DFT results

Crystal  Symmetry  System  Functional  Distance from Mg to its nearest atom (at the core, charge -1) [Å]  Löwdin charge of Mg (at the core, charge -1) [e]  Distance of its best site from the core's centre (charge -1) [Å]  Excess Voronoi volume of its best site in the clean core (charge -1) [%]
cubic AlSb  No. 216  Mg_Al substitutional defect at a 30° Shockley partial with Al core, Burgers vector 1/6⟨112⟩, line along ⟨110⟩, glide plane (111), core structure: glide set, with its core atoms paired along the line, one defect per 17.5 Å of line  DFT (r2SCAN)  2.79  1.36  3.8  4.5